DFT results

Calculations on AuInSb (F-43m) with r²SCAN-L yield a density of electronic states g(E) within roughly 0.2 eV on either side of the Fermi level of 0.569 states/eV per atom and a mean carrier speed at the Fermi energy of 7.806 10⁵ m/s.
With r²SCAN+D3(BJ), we obtain for the (10-10) surface of SnAs (P63/mmc) (10.3 Å film) (remark: doubtful) a density of electronic states g(E) within roughly 0.2 eV on either side of the Fermi level of 0.393 states/eV per atom.
With r2SCAN, we obtain for a LaHg₂(112̄0) slab (P6/mmm, No. 191) (slab thickness = 7.5 Å) a density of electronic states g(E) within roughly 0.2 eV on either side of the Fermi level of 1.056 states/eV per atom.
Calculations on an ordered Hf₀.₅Zr₀.₅B₂(112̄0) slab (P6/mmm, No. 191) (slab thickness = 4.7 Å) with PBEsol yield a density of electronic states g(E) within roughly 0.2 eV on either side of the Fermi level of 0.385 states/eV per atom.
Calculations on the (010) surface of Sc4HfN5 (Immm) (4.5 Å film) with HSE06 yield a density of electronic states g(E) within roughly 0.2 eV on either side of the Fermi level of 0.305 states/eV per atom.
Calculations on a Pd₈AuIn₂(100) slab (C2/m, No. 12) (slab thickness = 13.4 Å) with HISS yield a density of electronic states g(E) within roughly 0.2 eV on either side of the Fermi level of 0.210 states/eV per atom.
Calculations on a (110) slab of Ti₃WRu₂ (t ≈ 9 Å, outermost Ru atoms replaced with Co) with PBEsol yield a density of electronic states g(E) within roughly 0.2 eV on either side of the Fermi level of 1.177 states/eV per atom, a spin polarization around the Fermi energy of 0.15 % and a largest atomic spin magnetic moment of 0.019 μ_B.
With HSE06, we obtain for a Mg₄SnSb(101) slab (P4/mmm, No. 123) (slab thickness = 15.7 Å) a density of electronic states g(E) within roughly 0.2 eV on either side of the Fermi level of 0.380 states/eV per atom.
With HISS, we obtain for a Fe₂Pt₂Pd₅(001) slab (C2/m, No. 12) (slab thickness = 7.8 Å) a density of electronic states g(E) within roughly 0.2 eV on either side of the Fermi level of 0.246 states/eV per atom, a spin polarization around the Fermi energy of -20.58 % and a largest atomic spin magnetic moment of 3.618 μ_B.
With BEEF-vdW, we obtain for an Au₄Cu₅Zn(110) slab (C2/m, No. 12) (slab thickness = 11.2 Å) a density of electronic states g(E) within roughly 0.2 eV on either side of the Fermi level of 0.319 states/eV per atom.
With PBEsol, we obtain for cubic Pu₃Ga (remark: not the ground state) a density of electronic states g(E) within roughly 0.2 eV on either side of the Fermi level of 3.125 states/eV per atom, a mean carrier speed at the Fermi energy of 1.172 10⁵ m/s, a spin polarization around the Fermi energy of 73.70 % and a largest atomic spin magnetic moment of 4.986 μ_B.
Calculations on the (100) surface of Cu7Al3 (C2/m) (12.8 Å film) with HSE06 yield a density of electronic states g(E) within roughly 0.2 eV on either side of the Fermi level of 0.273 states/eV per atom.
Calculations on a Mg₃ZnAl₃Ge₂(101̄0) slab (P6̄2m, No. 189) (slab thickness = 5.8 Å) with LDA yield a density of electronic states g(E) within roughly 0.2 eV on either side of the Fermi level of 0.546 states/eV per atom.
Calculations on a FeCo₂Al₃(110) slab (P4/mmm, No. 123) (slab thickness = 8.0 Å) with PBEsol yield a density of electronic states g(E) within roughly 0.2 eV on either side of the Fermi level of 0.870 states/eV per atom, a spin polarization around the Fermi energy of -43.85 % and a largest atomic spin magnetic moment of 2.078 μ_B.
Calculations on the (100) surface of ZrMoSi (Pnma) (13.9 Å film) with BLYP yield a density of electronic states g(E) within roughly 0.2 eV on either side of the Fermi level of 0.594 states/eV per atom.
Calculations on a BaZnBiSb(100) slab (I4/mmm, No. 139) (slab thickness = 11.3 Å) with HISS yield a density of electronic states g(E) within roughly 0.2 eV on either side of the Fermi level of 0.290 states/eV per atom.
With r2SCAN, we obtain for a (010) slab of CaIr₂B₂ (t ≈ 9 Å, outermost Ca atoms replaced with Sr) a density of electronic states g(E) within roughly 0.2 eV on either side of the Fermi level of 0.384 states/eV per atom.
With HSE06, we obtain for the (110) surface of Mg2Hf2Ti (I4/mmm) (6.4 Å film) a density of electronic states g(E) within roughly 0.2 eV on either side of the Fermi level of 0.912 states/eV per atom.
With LDA, we obtain for AuCu₂In₄ (C2/m, No. 12) a density of electronic states g(E) within roughly 0.2 eV on either side of the Fermi level of 0.356 states/eV per atom.
With PBEsol, we obtain for a NbW₂Mo(010) slab (Immm, No. 71) (slab thickness = 4.5 Å) a density of electronic states g(E) within roughly 0.2 eV on either side of the Fermi level of 1.232 states/eV per atom.
Calculations on a FePd₂Cu(100) slab (I4/mmm, No. 139) (slab thickness = 7.8 Å) with TASK yield a density of electronic states g(E) within roughly 0.2 eV on either side of the Fermi level of 0.552 states/eV per atom, a spin polarization around the Fermi energy of -61.47 % and a largest atomic spin magnetic moment of 3.651 μ_B.
Calculations on Mg4La2PtAg (Amm2) with r2SCAN yield a density of electronic states g(E) within roughly 0.2 eV on either side of the Fermi level of 0.512 states/eV per atom.
Calculations on Ag₃In (Pmmn, No. 59) with r²SCAN+rVV10 yield a density of electronic states g(E) within roughly 0.2 eV on either side of the Fermi level of 0.298 states/eV per atom.
Calculations on a SrScPd₂Al(100) slab (I4̄m2, No. 119) (slab thickness = 6.4 Å) with PBEsol yield a density of electronic states g(E) within roughly 0.2 eV on either side of the Fermi level of 0.754 states/eV per atom.
Calculations on MgTbNi (Cmcm) with r2SCAN yield a density of electronic states g(E) within roughly 0.2 eV on either side of the Fermi level of 1.942 states/eV per atom, a spin polarization around the Fermi energy of -69.31 % and a largest atomic spin magnetic moment of 6.054 μ_B.
Calculations on Y2Cu6Al (P-3m1) with BLYP yield a density of electronic states g(E) within roughly 0.2 eV on either side of the Fermi level of 0.500 states/eV per atom.
With LDA (VWN), we obtain for a Co₃PdNi(010) slab (Cmcm, No. 63) (slab thickness = 11.2 Å) a density of electronic states g(E) within roughly 0.2 eV on either side of the Fermi level of 0.915 states/eV per atom, a spin polarization around the Fermi energy of -63.14 % and a largest atomic spin magnetic moment of 1.779 μ_B.
Calculations on an YSc₂S₃(112̄0) slab (P3̄m1, No. 164) (slab thickness = 5.6 Å) with HSE12s yield a density of electronic states g(E) within roughly 0.2 eV on either side of the Fermi level of 0.454 states/eV per atom.
Calculations on a sheet of AsP (R-3m) (3 layers) with r²SCAN+D3(BJ) yield a density of electronic states g(E) within roughly 0.2 eV on either side of the Fermi level of 0.113 states/eV per atom.
With HSE06, we obtain for SrScP (P4/nmm) a density of electronic states g(E) within roughly 0.2 eV on either side of the Fermi level of 0.555 states/eV per atom.
Calculations on the (11-20) surface of Zr3N2 (R3m) (4.8 Å film) with PBEsol yield a density of electronic states g(E) within roughly 0.2 eV on either side of the Fermi level of 0.844 states/eV per atom.
With HISS, we obtain for a (100) slab of Zr₂Co₂Sn (thickness ≈ 11 Å, indices referred to the ordered cell, Fe substituted for the outermost Co) a density of electronic states g(E) within roughly 0.2 eV on either side of the Fermi level of 0.294 states/eV per atom, a spin polarization around the Fermi energy of 48.73 % and a largest atomic spin magnetic moment of 3.142 μ_B.